Calculated properties

copper (Fm-3m, #225), -0.75% (001) biaxial strain by DFT (PBE) -> product of resistivity and electron mean free path in the ab plane 6.745 10⁻¹⁶ Ω m², out-of-plane (c-axis) ρλ product 6.710 10⁻¹⁶ Ω m², strain energy 0.701 meV/atom, average in-plane stress (tensile positive) -1.107 GPa